4H-Cu(0001) in P63/mmc, slab thickness = 6.2 Å / EAM (force field) / γ_surf: 1.17 J/m2 [experimental value: Cu (Fm-3m): mean surface energy = 1.65 J/m² (solid-vapour)]
CsICl2(10-10) in R-3m, slab thickness = 3.6 Å / DFT-PBEsol / γ_surf: 0.09 J/m2
alpha-MoB2(10-11) in P6/mmm, slab thickness = 8.2 Å / PET-OMat-S (machine-learned potential) / γ_surf: 0.94 J/m2
TiGeO4(010) in Cmmm, slab thickness = 9.8 Å / MACE-MPA-0 (machine-learned potential) / γ_surf: 0.94 J/m2
La2PtAuAl6(010) in Cm, slab thickness = 4.3 Å / DFT-PBEsol / γ_surf: 1.44 J/m2
Ba2CaF6(11-20) in P-3m1, slab thickness = 4.2 Å / WC (remark: doubtful: it includes the strain energy of another functional's geometry) / γ_surf: 0.42 J/m2
orthorhombic NiGe(100), slab thickness = 8.1 Å / DFT-PBE / γ_surf: 1.69 J/m2
LaAlGe(110) in I41md, slab thickness = 4.6 Å / DFT-PBE / γ_surf: 0.93 J/m2
MgZnO2(11-20) in R3m, slab thickness = 4.9 Å / DFT-PBE / γ_surf: 1.12 J/m2
SnGeO4 in P21/c, (010) surface, 9.4 Å film / PBE+D3(BJ) (remark: doubtful: it includes the strain energy of another functional's geometry) / γ_surf: 1.25 J/m2
ZrMoN2(11-20) in P-6m2, slab thickness = 9.0 Å / MACE-MPA-0 (machine-learned potential) / γ_surf: 1.21 J/m2
RhB in P63/mmc, (10-10) surface, 5.8 Å film / DFT (r2SCAN) (remark: doubtful: it includes the strain energy of another functional's geometry) / γ_surf: 2.46 J/m2
Nb2CN(010) in Pmmn, slab thickness = 4.4 Å / r2SCAN+rVV10 (remark: doubtful: it includes the strain energy of another functional's geometry) / γ_surf: 1.72 J/m2
Fe5PtNi4(110) in Pmmm, slab thickness = 8.4 Å / EAM (force field) / γ_surf: 1.77 J/m2
SnS2(001) in Fd-3m, slab thickness = 5.2 Å / DFT-PBEsol / γ_surf: 0.38 J/m2
CdZnTe2(11-20) in R3m, slab thickness = 9.0 Å / r2SCAN+D3(BJ) (remark: doubtful: it includes the strain energy of another functional's geometry) / γ_surf: 0.37 J/m2
rhombohedral Bi(11-20), slab thickness = 9.2 Å / DFT-PBE / γ_surf: 0.32 J/m2 [experimental value: Bi (phase not stated): mean surface energy = 0.5 J/m² (513 K)]
MgAl(10-10) in R-3m, slab thickness = 10.5 Å / SevenNet-0 (machine-learned potential) / γ_surf: 0.54 J/m2
Pd(001) in Fm-3m, slab thickness = 13.6 Å / MEAM (force field) / γ_surf: 1.73 J/m2 [experimental value: Pd (fcc, Fm-3m): mean surface energy = 2.1 J/m²]
SiO2 in Pna21, (010) surface, 10.7 Å film / SevenNet-l3i5 (machine-learned potential) / γ_surf: 1.88 J/m2 [experimental value: SiO2 (amorphous): mean surface energy = 0.27 J/m² (surface enthalpy)]
Sc4InN5(010) in Immm, slab thickness = 4.6 Å / rVV10 (remark: doubtful: it includes the strain energy of another functional's geometry) / γ_surf: 1.26 J/m2
Cd2Zn3S3Se2(11-20) in R3m, slab thickness = 7.9 Å / DFT (LDA) / γ_surf: 0.49 J/m2
CrMnSe2 in P-3m1, (10-10) surface, 13.2 Å film / DFT-PBE (remark: not the ground state) / γ_surf: 0.52 J/m2
RhNiAs(100) in P4/nmm, slab thickness = 12.4 Å / PET-MAD-S 1.6 (machine-learned potential) / γ_surf: 1.59 J/m2